First-principles data

PBE0-D3(BJ)/SMD//B3LYP-D4 gives aqueous Si–N bond breaking in Si(NHSiH₃)₂(NH₂)–NHSiH₃ (model cluster for silicon nitride) by the HO₂⁻ ion without breaking its O–O bond (3 additional explicit water molecules, 1 M etchant, associative mechanism) (remark: this method missed its lab check) a ΔG of the product complex vs. separated reactants (25 °C) of -20.6 kJ mol⁻¹.